DFT results

| Compound | Symmetry | Method | Result | lab value |
|---|---|---|---|---|
| NpNiRa$_{2}$O$_{6}$ | #225 | r²SCAN+U | zz component of the Ra electric-field-gradient tensor in its principal axis system 0.00 ×10²¹ V/m²; zz component of the Ni electric-field-gradient tensor in its principal axis system 0.00 ×10²¹ V/m²; zz component of the Np electric-field-gradient tensor in its principal axis system 0.00 ×10²¹ V/m²; zz component of the O electric-field-gradient tensor in its principal axis system 4.83 ×10²¹ V/m²; O quadrupolar asymmetry parameter η$_{Q}$ 0.00; magnitude of e²qQ/h at the O site 2.99 MHz | - |
| TaCeSr$_{2}$O$_{6}$ | #14 | r²SCAN+U | Ce spin moment magnitude (with SOC) 0.92 μB; total spin moment M$_{spin}$ with spin–orbit coupling (SOC) 0.99 μB per formula unit | - |
| tantalum ditelluride | #12 | r²SCAN+rVV10 | heat of formation -0.4 eV atom⁻¹ | - |
| Dy$_{2}$TbLi$_{3}$S$_{6}$ | #12 | r2SCAN | E(VB) − E(VB−1) 0.07 eV | - |
| PdYSi | #59 | r2SCAN | maximum ρλ over the transport axes 42.4 ×10⁻¹⁶ Ω m² | - |
| Ti7In3 | C2/m | r2SCAN | heat of formation -0.2 eV atom⁻¹ | - |
| RuV$_{2}$Ti | #71 | r2SCAN | distance between the nearest titanium and ruthenium atoms 2.56 Å; V–V nearest-neighbor distance 2.57 Å | - |
| Zn$_{4}$Cu$_{5}$Ni | #123 | r2SCAN | volume 12 A^3/atom | - |
| rubidium hexafluorosilicate | #225 | r2SCAN | shear elastic modulus 9.4 GPa; Young's modulus of elasticity 24.7 GPa; Poisson's coefficient ν 0.31; calculated density 3.50 g cm⁻³; bulk modulus of elasticity 22.1 GPa; A$_{U}$ 0.04 | density = 3.332 g/cm³ (293 K) |
| triclinic C5H6AgN3O3 | P1 | HSE06 | calculated direct band gap 3.64 eV; calculated electronic band gap E$_{g}$ with SOC included 3.62 eV | - |
| InPd$_{6}$Y | #123 | r2SCAN | zz component of the Y electric-field-gradient tensor in its principal axis system -0.24 ×10²¹ V/m²; Y quadrupolar asymmetry parameter η$_{Q}$ 0.00; zz component of the In electric-field-gradient tensor in its principal axis system -1.36 ×10²¹ V/m²; In quadrupolar asymmetry parameter η$_{Q}$ 0.00; magnitude of e²qQ/h at the In site 25.4 MHz; highest ν$_{NQR}$(In) 4.23 MHz | - |
| NpRh$_{3}$Tl$_{3}$S$_{8}$ | #166 | r2SCAN | volume 22 A^3/atom | - |
| PuBaO$_{2}$ | #166 | r²SCAN+U | bare conduction-electron plasma energy E$_{p}$ 3.33 eV; LSPR quality factor −ε′/ε″ (λ = 633 nm) 0.35; solar absorptance α$_{s}$ (opaque) 55 %; daylight transmission at 10 nm thickness 69 %; average interband contribution to Im(ε) in the 800–2500 nm range 14 | - |
| PuCs$_{2}$O$_{2}$F$_{4}$ | #12 | r²SCAN+U | distance between the nearest plutonium and oxygen atoms 1.77 Å; distance between the nearest plutonium and fluorine atoms 2.21 Å; distance between the nearest cesium and fluorine atoms 3.05 Å | - |
| Fe$_{2}$HBr$_{6}$ | #2 | r²SCAN+U+rVV10 | net spin moment 0.0 μB/atom | - |
| Ca2Pd2Ge | Fdd2 | r2SCAN | average atomic basin volume of calcium from Bader analysis 14.6 Å³; average atomic basin volume of palladium from Bader analysis 26.3 Å³; average atomic basin volume of germanium from Bader analysis 25.4 Å³ | - |
| Zn$_{3}$AgPt$_{2}$ | #123 | r2SCAN | ω$_{p}$ 6.92 eV; v$_{F}$,rms 10.7 ×10⁵ m/s; resistivity–mean free path product (ρλ) 12.1 ×10⁻¹⁶ Ω m²; lowest free-carrier plasma energy 6.28 eV; ħω_p (max) 8.06 eV; ρλ product along the best axis 9.73 ×10⁻¹⁶ Ω m² | - |
| C$_{4}$O$_{8}$N$_{8}$Cl$_{4}$ | #14 | r²SCAN+rVV10 | C 2p orbital occupancy per atom 2.0; occupied C 2p band centre relative to the VBM -6.25 eV; O 2p orbital occupancy per atom 4.3; occupied O 2p band centre relative to the VBM -3.86 eV; N 2p orbital occupancy per atom 2.5; occupied N 2p band centre relative to the VBM -5.88 eV | - |
| iron oxyfluoride | #26 | r²SCAN+U | average Fe Bader charge 1.99 e; average O Bader charge -1.20 e; average F Bader charge -0.79 e | - |
| Pa$_{2}$Ag$_{2}$BaO$_{7}$ | #71 | r2SCAN | volume 17 A^3/atom | - |
| C$_{14}$H$_{32}$B$_{2}$CoO$_{18}$ | #2 | r²SCAN+rVV10 shifted to the HSE06 gap | index of refraction for a-polarized light (589 nm) 1.47; index of refraction at 589 nm for light polarized almost perpendicular to the ac-plane 1.68; n at 589 nm along the indicatrix axis 4° from the crystallographic c axis 1.72 | - |
| AgBa$_{2}$O$_{2}$Cl$_{2}$ | #139 | r2SCAN | zz component of the Ag electric-field-gradient tensor in its principal axis system 2.47 ×10²¹ V/m²; Ag quadrupolar asymmetry parameter η$_{Q}$ 0.00; zz component of the Ba electric-field-gradient tensor in its principal axis system -2.50 ×10²¹ V/m²; Ba quadrupolar asymmetry parameter η$_{Q}$ 0.00; magnitude of e²qQ/h at the Ba site 14.2 MHz; highest ν$_{NQR}$(Ba) 7.12 MHz | - |
| Ni$_{11}$Y$_{3}$Ge$_{4}$ | #194 | r2SCAN | calculated density 7.94 g cm⁻³ | - |
| BaN$_{3}$Br | #11 | r2SCAN | volume 21 A^3/atom | - |
| zinc hexafluorostannate | #163 | r2SCAN | average electron effective mass 0.52 m_0 | - |
| La$_{3}$Ge$_{6}$N$_{11}$ | #100 | r2SCAN | n-type DOS effective mass 1.9 m_0; effective DOS N$_{c}$ (T = 300 K) 6.4e+19 cm^-3; energy distance from the lowest conduction band to the next 0.01 eV; hole eff. mass 2.5 m_0; hole DOS effective mass 2.3 m_0; N$_{V}$ (300 K) 8.8e+19 cm^-3 | - |
| Ir$_{2}$Rh$_{3}$V$_{3}$ | #71 | r2SCAN | average interband contribution to Im(ε) in the 800–2500 nm range 58 | - |
| Pt$_{14}$PdMo | #123 | r2SCAN | Im ε$_{inter}$ at ħω = 3 eV 11; Im ε$_{inter}$ at ħω = 5 eV 4.9 | - |
| ReLiNa$_{4}$O$_{6}$ | #12 | r²SCAN shifted to the HSE06 gap | refractive index for 589 nm light polarised parallel to the b-axis 2.07; 589 nm refractive index along an indicatrix axis inclined at 56° to a 2.09; n at 589 nm along the indicatrix axis 30° from the crystallographic c axis 2.15 | - |
| PtPdFe | #15 | r2SCAN | density of electronic states at ε$_{F}$ 0.52 per eV per atom | - |
| TiCdYbSbO$_{7}$ | #74 | r2SCAN | O 2p orbital occupancy per atom 5.0; occupied O 2p band centre relative to the VBM -2.58 eV | - |
| FeLiF$_{4}$ | #15 | r²SCAN+U | shear elastic modulus 25.5 GPa; Young's modulus of elasticity 62.8 GPa; Poisson's coefficient ν 0.23; calculated density 2.85 g cm⁻³; bulk modulus of elasticity 36.9 GPa; A$_{U}$ 2.4 | - |